[r2SCAN+rVV10] C₂₈H₂₀Br₂HgN₈O₂ (P1̄): mean Bader charge (Hg) = 0.82 e, mean Bader charge (C) = 0.37 e, mean Bader charge (O) = -1.22 e, mean Bader charge (N) = -1.30 e, mean Bader charge (H) = 0.13 e, mean Bader charge (Br) = -0.47 e
[r2SCAN+rVV10] Ba(SCN)Cl·H₂O (Pnma): mean Bader charge (Ba) = 1.64 e, mean Bader charge (C) = 0.56 e, mean Bader charge (O) = -1.23 e, mean Bader charge (N) = -1.44 e, mean Bader charge (H) = 0.60 e, mean Bader charge (S) = 0.09 e
[r2SCAN meta-GGA] TaRu₆In₅ (Cmmm): mean Bader charge (Ta) = 1.43 e, mean Bader charge (Ru) = -0.70 e, mean Bader charge (In) = 0.55 e
[r2SCAN+U] SrCaTiNbO₆ (F4̄3m): mean Bader charge (Sr) = 1.63 e, mean Bader charge (Ca) = 1.65 e, mean Bader charge (Ti) = 2.25 e, mean Bader charge (Nb) = 2.66 e, mean Bader charge (O) = -1.37 e
[r2SCAN meta-GGA] PdAuZn2 (P4/mmm): mean Bader charge (Pd) = -0.48 e, mean Bader charge (Au) = -0.62 e, mean Bader charge (Zn) = 0.55 e
[r2SCAN+rVV10] CsIn₃Cl₈ (P3̄m1): mean Bader charge (Cs) = 0.89 e, mean Bader charge (In) = 1.41 e, mean Bader charge (Cl) = -0.64 e
[r2SCAN meta-GGA] La₂AlGe (P2₁/m): mean Bader charge (La) = 1.22 e, mean Bader charge (Al) = -0.40 e, mean Bader charge (Ge) = -2.04 e
[r2SCAN meta-GGA] Mg₂FeNi₅B₂ (P4/mbm): mean Bader charge (Mg) = 1.62 e, mean Bader charge (Fe) = 0.27 e, mean Bader charge (Ni) = -0.52 e, mean Bader charge (B) = -0.46 e
[r2SCAN meta-GGA] ZrPdZn (Immm): mean Bader charge (Zr) = 1.30 e, mean Bader charge (Pd) = -1.08 e, mean Bader charge (Zn) = -0.23 e
[r2SCAN+rVV10] Rb₂NaScI₆ (Fm3̄m): mean Bader charge (Rb) = 0.88 e, mean Bader charge (Na) = 0.86 e, mean Bader charge (Sc) = 1.82 e, mean Bader charge (I) = -0.74 e
[r2SCAN meta-GGA] ZnBiP14 (Pnma): mean Bader charge (Zn) = 0.69 e, mean Bader charge (Bi) = 0.79 e, mean Bader charge (P) = -0.11 e
[r2SCAN meta-GGA] Mg₆PtAu₂ (Immm): mean Bader charge (Mg) = 1.50 e, mean Bader charge (Pt) = -3.37 e, mean Bader charge (Au) = -2.81 e
[r2SCAN meta-GGA] IrIn₆Ge₂ (P6̄2m): mean Bader charge (Ir) = -1.39 e, mean Bader charge (In) = 0.45 e, mean Bader charge (Ge) = -0.67 e
[r2SCAN+rVV10] CsK₂Au₃Bi₂ (R3̄m): mean Bader charge (Cs) = 0.71 e, mean Bader charge (K) = 0.77 e, mean Bader charge (Au) = -0.51 e, mean Bader charge (Bi) = -0.37 e
[r2SCAN meta-GGA] Na₂Rh₂US₆ (C2/m): mean Bader charge (Na) = 0.86 e, mean Bader charge (Rh) = 0.59 e, mean Bader charge (U) = 2.08 e, mean Bader charge (S) = -0.83 e
[r2SCAN meta-GGA] Ca₃Ni₂In₇ (Cmmm): mean Bader charge (Ca) = 1.37 e, mean Bader charge (Ni) = -0.75 e, mean Bader charge (In) = -0.37 e